Calculated properties

Calculations on the monoclinic Mg2ZnO3 (1 0 0) surface in #11 (d_slab = 5.1 Å) with PBEsol+D3(BJ) (remark: doubtful: it includes the strain energy of another functional's geometry) yield a surface energy per unit area of 3.4 J m-2.

Calculations on the hexagonal Hf5ZrN6 (10-10) surface in #189 (d_slab = 14.2 Å) with DFT (PBE) yield a surface energy per unit area of 2.5 J m-2.

With WC, we obtain for the rhombohedral AlBAsSb (11-20) surface in #160 (d_slab = 3.9 Å) (remark: doubtful: it includes the strain energy of another functional's geometry) a surface energy per unit area of 0.3 J m-2.

Calculations on the hexagonal MoTiC2 (11-20) surface in #187 (d_slab = 3.6 Å) with DFT (PBEsol) yield a surface energy per unit area of 2.3 J m-2.

With SevenNet-0 (machine-learned potential), we obtain for the monoclinic Rh2Al9 (0 0 1) surface in #14 (d_slab = 8.6 Å) a surface energy per unit area of 1.0 J m-2.

Calculations on the orthorhombic VCoSi (1 0 0) surface in #62 (d_slab = 8.8 Å) with PET-OMat-S (machine-learned potential) yield a surface energy per unit area of 3.0 J m-2.

As measured, InAs (F-43m) has a surface energy of 0.43 J/m² (single crystal, (110) face, indentation). Calculations on the (001) surface of InAs in Pa-3 (11.1 Å film) with DFT (r2SCAN) yield a surface energy per unit area of 0.5 J m-2.

Calculations on the orthorhombic TiPtSi (0 1 0) surface in #62 (d_slab = 3.8 Å) with DFT (r2SCAN) yield a surface energy per unit area of 2.2 J m-2.

With DFT-LDA, we obtain for the (111) surface of L12 ScIn3 in Pm-3m (5.1 Å film) (remark: doubtful: it includes the strain energy of another functional's geometry) a surface energy per unit area of 0.9 J m-2.

Calculations on the beta-FeP4 (0 0 1) surface in #15 (d_slab = 13.7 Å) with DFT (PBEsol) (remark: doubtful) yield a surface energy per unit area of 1.0 J m-2.

Calculations on the 4H-ZnS (10-10) surface (d_slab = 13.3 Å) with PET-OMat-S (machine-learned potential) yield a surface energy per unit area of 0.5 J m-2.

With EAM (force field), we obtain for the ZrGa2-type TiAl2 (0 1 0) surface (d_slab = 17.9 Å) a surface energy per unit area of 1.1 J m-2.

Calculations on the (110) surface of zinc-blende CdS in F-43m (10.3 Å film) with Stillinger-Weber (force field) yield a surface energy per unit area of 0.9 J m-2.

Calculations on the tetragonal Au2Cu2InSn (1 0 0) surface in #107 (d_slab = 6.0 Å) with DFT (PBEsol) yield a surface energy per unit area of 1.0 J m-2.

Calculations on the (001) surface of Sc4InN5 in I4/m (6.8 Å film) with DFT (PBE) yield a surface energy per unit area of 1.1 J m-2.

With vdW-DF-cx, we obtain for the monoclinic AlPO4 (0 0 1) surface in #4 (d_slab = 9.0 Å) (remark: doubtful: it includes the strain energy of another functional's geometry) a surface energy per unit area of 1.0 J m-2.

With vdW-DF, we obtain for the orthorhombic MnCo3 (1 1 0) surface in #47 (d_slab = 8.1 Å) (remark: doubtful: it includes the strain energy of another functional's geometry) a surface energy per unit area of 2.0 J m-2.

Calculations on the monoclinic InGaAl2N4 (0 1 0) surface in #8 (d_slab = 6.5 Å) with DFT-LDA (remark: doubtful: it includes the strain energy of another functional's geometry) yield a surface energy per unit area of 1.9 J m-2.

With PET-OMat-S (machine-learned potential), we obtain for the monoclinic ordered W0.4Mo0.6 (1 0 0) surface in #12 (d_slab = 10.5 Å) a surface energy per unit area of 3.2 J m-2.

Calculations on the B1 YN (0 0 1) surface (d_slab = 4.9 Å) with WC (remark: doubtful: it includes the strain energy of another functional's geometry) yield a surface energy per unit area of 1.2 J m-2.

With DFT (PBE), we obtain for the trigonal CuZnS2 (11-20) surface in #156 (d_slab = 9.4 Å) a surface energy per unit area of 0.4 J m-2.

Calculations on the (11-20) surface of δ-WN in P-6m2 (7.1 Å film) with DFT (PBEsol) yield a surface energy per unit area of 2.2 J m-2.

Calculations on the trigonal RuCoNi (11-20) surface in #156 (d_slab = 6.5 Å) with MACE-MPA-0 (machine-learned potential) yield a surface energy per unit area of 2.4 J m-2.

With SevenNet-0 (machine-learned potential), we obtain for the rhombohedral SnCdTe2 (11-20) surface in #166 (d_slab = 6.5 Å) a surface energy per unit area of 0.2 J m-2.